Os2VAl [Pm-3m] / DFT-r2SCAN / shear modulus of elasticity 159 GPa / E-modulus 402 GPa
CsVTeO6 [Ima2] / r2SCAN+U / cell volume per atom 14.3 Å³/atom
LiFe2F6 [P3] / r2SCAN+U / crystallographic density D_x 3.77 g/cc / E_hull (compound itself excluded from the hull) 27 meV/atom
Li6SeS2 [Immm] / DFT-PBE / ΔE_f -1.32 eV atom⁻¹
Zr2Rh2PbBi [P-4m2] / DFT-r2SCAN / magnetization M 0.00 μ_B/atom
VW2Be3 [P63/mmc] / DFT-r2SCAN / magnetization M 0.18 μ_B/atom
Al(SO4)F [Pnma] / DFT-HSE06 / cell volume per atom 10.8 Å³/atom
CaMnO3 [Pnma] / DFT-r2SCAN / crystallographic density D_x 4.64 g/cc / E_hull (compound itself excluded from the hull) 4 meV/atom / E_coh per atom 5.39 eV atom⁻¹
Tl2HfCl6 [Fm-3m] / r2SCAN+rVV10 / cell volume per atom 26.9 Å³/atom
K3As2Br9 [P-3m1] / DFT-HSE06 / calculated E_g 2.41 eV
Mn2Cr3S6 [C2/m] / DFT-r2SCAN / cell volume per atom 17.6 Å³/atom
NiCr2O7 [P21] / DFT-PBE / magnetization M 0.00 μ_B/atom
Tl3CdF5 [P4/nmm] / DFT-HSE06 / calculated E_g 3.39 eV
BaAgSb [P63/mmc] / r2SCAN+rVV10 / ΔE_f -0.93 eV atom⁻¹
TiP [P63/mmc] / DFT-PBE / shear modulus of elasticity 92 GPa / E-modulus 226 GPa
AgTiO2F [I4/mcm] / DFT-r2SCAN / crystallographic density D_x 5.98 g/cc / E_hull (compound itself excluded from the hull) 99 meV/atom / E_coh per atom 5.20 eV atom⁻¹
Th4Ir5Pd3 [Pmmm] / DFT-r2SCAN / ΔE_f -0.86 eV atom⁻¹
InAlP2 [P-4m2] / r2SCANh / ΔE_f -0.57 eV atom⁻¹
La2CrO2Cl4 [P-1] / r2SCAN+U / calculated E_g 2.13 eV
BaFeSi4O10 [P4/ncc] / r2SCAN+U / crystallographic density D_x 3.35 g/cc / E_hull (compound itself excluded from the hull) -1 meV/atom; vs lab value: density = 3.4 g/cm³ (gillespite)
FeIr4Al3 [I41/amd] / DFT-r2SCAN / magnetization M 0.58 μ_B/atom
Ta14Re2PdSe2 [I4/mmm] / DFT-r2SCAN / cell volume per atom 17.9 Å³/atom
K3Zn2MnF9 [P4/mmm] / r2SCAN+U / crystallographic density D_x 3.81 g/cc / E_hull (compound itself excluded from the hull) 3 meV/atom
Na3Mn2O5 [P-1] / r2SCAN+U / ΔE_f -1.95 eV atom⁻¹
K3TaS4 [Pnma] / r2SCAN+rVV10 / crystallographic density D_x 3.09 g/cc / E_hull (compound itself excluded from the hull) -197 meV/atom / E_coh per atom 4.41 eV atom⁻¹
baddeleyite (ZrO2) / diffusion Monte Carlo on cohesion (with LDA's fixed nodes, against r2SCAN+rVV10) / ΔE_coh (DMC − DFT) -0.07 eV atom⁻¹
CsNaSe [P63/mmc] / DFT-HSE06 / calculated E_g 2.86 eV
KFe4O7 [P312] / DFT-r2SCAN / ΔE_f -1.68 eV atom⁻¹
Ca3O(CN2)2 [P-3m1] / DFT-r2SCAN / ε_s 9.4
RbTaF6 [P312] / DFT-PBE / cell volume per atom 23.4 Å³/atom
RbLaTiO4 [P4/nmm] / r2SCAN+rVV10 / cell volume per atom 14.6 Å³/atom
beta-B2O3 [Cmc21] / PET-OMAD, quasi-harmonic to first order (on a structure that the potential relaxed and DFT didn't) / axial thermal expansivity along a at T = 300 K using a machine-learned force field 6.9 10⁻⁶/K / linear thermal expansivity parallel to b at T = 300 K (machine-learned force field) 31.1 10⁻⁶/K / coefficient of linear thermal expansion parallel to c at 300 K (machine learning force field) 3.5 10⁻⁶/K; vs lab value: B2O3 (amorphous): linear thermal expansion coefficient = 15.2 10⁻⁶/K; B2O3 (amorphous, glass): linear thermal expansion coefficient = 14.93 10⁻⁶/K (293 to 323 K, 0.01 mol% Na2O)